Simulation summary

When γ-CoV2O6 (P-1) is calculated with r2SCAN+U, the 3d-projected electron count per Co site in the occupied bands is 7.1, the DOS-weighted average of E − E_VBM over occupied Co 3d states is -2.68 eV, the 3d-projected electron count per V site in the occupied bands is 2.9, the DOS-weighted average of E − E_VBM over occupied V 3d states is -4.02 eV, the 2p-projected electron count per O site in the occupied bands is 4.8 and the DOS-weighted average of E − E_VBM over occupied O 2p states is -3.30 eV.

We ran DFT-r2SCAN on Pb3O3H2I2 (C2/m, #12) and found that its 6s-projected electron count per Pb site in the occupied bands is 1.9, its DOS-weighted average of E − E_VBM over occupied Pb 6s states is -6.05 eV, its 6p-projected electron count per Pb site in the occupied bands is 1.2, its DOS-weighted average of E − E_VBM over occupied Pb 6p states is -2.80 eV, its 2p-projected electron count per O site in the occupied bands is 4.9 and its DOS-weighted average of E − E_VBM over occupied O 2p states is -3.23 eV.

When Ni2ScTh2 (P4/mbm, #127) is calculated with DFT-r2SCAN, the 6d-projected electron count per Th site in the occupied bands is 3.2, the mean energy of the filled thorium 6d states measured from the Fermi level is -2.12 eV, the 5f-projected electron count per Th site in the occupied bands is 0.5, the mean energy of the filled thorium 5f states measured from the Fermi level is -1.47 eV, the 3d-projected electron count per Sc site in the occupied bands is 1.7 and the mean energy of the filled scandium 3d states measured from the Fermi level is -1.35 eV.

When ordered W2.5Mo0.5Cr2 (P4/mmm, #123) is calculated with DFT-r2SCAN, the 5d-projected electron count per W site in the occupied bands is 4.8, the mean energy of the filled tungsten 5d states measured from the Fermi level is -3.08 eV, the 4d-projected electron count per Mo site in the occupied bands is 5.3, the mean energy of the filled molybdenum 4d states measured from the Fermi level is -3.05 eV, the 3d-projected electron count per Cr site in the occupied bands is 5.2 and the mean energy of the filled chromium 3d states measured from the Fermi level is -2.29 eV.

We ran DFT-r2SCAN on Al2Zr3Sc (Pnma, #62) and found that its 3d-projected electron count per Sc site in the occupied bands is 1.8, its mean energy of the filled scandium 3d states measured from the Fermi level is -1.21 eV, its 4d-projected electron count per Zr site in the occupied bands is 3.1, its mean energy of the filled zirconium 4d states measured from the Fermi level is -1.41 eV, its 3p-projected electron count per Al site in the occupied bands is 2.3 and its mean energy of the filled aluminum 3p states measured from the Fermi level is -2.29 eV.

When RhNi4Mo (C2/m, #12) is calculated with DFT-r2SCAN, the 4d-projected electron count per Mo site in the occupied bands is 5.3, the mean energy of the filled molybdenum 4d states measured from the Fermi level is -3.41 eV, the 3d-projected electron count per Ni site in the occupied bands is 8.8, the mean energy of the filled nickel 3d states measured from the Fermi level is -2.18 eV, the 4d-projected electron count per Rh site in the occupied bands is 8.3 and the mean energy of the filled rhodium 4d states measured from the Fermi level is -3.46 eV.

We ran DFT-r2SCAN on I2O5 (diiodine pentoxide) (P21/c, #14) and found that its 5p-projected electron count per I site in the occupied bands is 2.2, its DOS-weighted average of E − E_VBM over occupied I 5p states is -4.96 eV, its 2p-projected electron count per O site in the occupied bands is 4.9 and its DOS-weighted average of E − E_VBM over occupied O 2p states is -2.17 eV.

When C10H10N2O2 (P21/c) is calculated with r2SCAN+rVV10, the 2p-projected electron count per N site in the occupied bands is 3.2 and the DOS-weighted average of E − E_VBM over occupied N 2p states is -4.84 eV.

We ran r2SCAN+rVV10 on AgAs2F12 (P-1, #2) and found that its 4d-projected electron count per Ag site in the occupied bands is 9.3, its DOS-weighted average of E − E_VBM over occupied Ag 4d states is -1.89 eV, its 4s-projected electron count per As site in the occupied bands is 0.6, its DOS-weighted average of E − E_VBM over occupied As 4s states is -9.20 eV, its 4p-projected electron count per As site in the occupied bands is 0.9 and its DOS-weighted average of E − E_VBM over occupied As 4p states is -5.36 eV.

We ran DFT-r2SCAN on SnRhNiY (F-43m, #216) and found that its 5s-projected electron count per Sn site in the occupied bands is 1.3, its mean energy of the filled tin 5s states measured from the Fermi level is -8.34 eV, its 5p-projected electron count per Sn site in the occupied bands is 2.9 and its mean energy of the filled tin 5p states measured from the Fermi level is -3.47 eV.

When Sn2AlCaBa2 (Ibam, #72) is calculated with DFT-r2SCAN, the 5p-projected electron count per Sn site in the occupied bands is 3.9 and the mean energy of the filled tin 5p states measured from the Fermi level is -2.08 eV.

When Sr2Zn2AsP2 (C2/m) is calculated with DFT-r2SCAN, the 3d-projected electron count per Zn site in the occupied bands is 10, the DOS-weighted average of E − E_VBM over occupied Zn 3d states is -7.73 eV, the 4s-projected electron count per As site in the occupied bands is 1.7, the DOS-weighted average of E − E_VBM over occupied As 4s states is -10.91 eV, the 4p-projected electron count per As site in the occupied bands is 4.4 and the DOS-weighted average of E − E_VBM over occupied As 4p states is -2.71 eV.

We ran DFT-r2SCAN on PdNaIO6 (P312, #149) and found that its 4d-projected electron count per Pd site in the occupied bands is 7.9, its DOS-weighted average of E − E_VBM over occupied Pd 4d states is -3.48 eV, its 5p-projected electron count per I site in the occupied bands is 1.5, its DOS-weighted average of E − E_VBM over occupied I 5p states is -6.29 eV, its 2p-projected electron count per O site in the occupied bands is 4.9 and its DOS-weighted average of E − E_VBM over occupied O 2p states is -2.73 eV.

When KMg6P7O24 (P21/m, #11) is calculated with DFT-r2SCAN, the 3p-projected electron count per K site in the occupied bands is 6.0, the DOS-weighted average of E − E_VBM over occupied K 3p states is -11.14 eV, the 3p-projected electron count per P site in the occupied bands is 1.1, the DOS-weighted average of E − E_VBM over occupied P 3p states is -5.38 eV, the 2p-projected electron count per O site in the occupied bands is 5.2 and the DOS-weighted average of E − E_VBM over occupied O 2p states is -2.87 eV.

When ScCo2KCl8 (C2/m, #12) is calculated with r2SCAN+U+rVV10, the 3p-projected electron count per K site in the occupied bands is 6.0, the DOS-weighted average of E − E_VBM over occupied K 3p states is -11.71 eV, the 3d-projected electron count per Co site in the occupied bands is 7.2, the DOS-weighted average of E − E_VBM over occupied Co 3d states is -3.04 eV, the 3d-projected electron count per Sc site in the occupied bands is 1.5 and the 3p-projected electron count per Cl site in the occupied bands is 5.6.

We ran DFT-r2SCAN on Sr2Ag (I4/mcm) and found that its 4d-projected electron count per Ag site in the occupied bands is 9.9 and its mean energy of the filled silver 4d states measured from the Fermi level is -4.89 eV.